{"compound": "Ge dangling bond (backed by three O) with Sb in place of the Ge near the interface of GeO2 on Ge(001)", "system": "3.6 Å into the a-GeO2 from interface 2", "method": "HISS", "remark": "one site in one model; a nearby site is lower; a lower state of another sort isn't counted; not checked against measurements", "passivation reaction energy (negative if exothermic) exchanging atoms with rhombohedral Sb and Ge (Fermi level at mid-gap of Ge) [eV]": -0.59}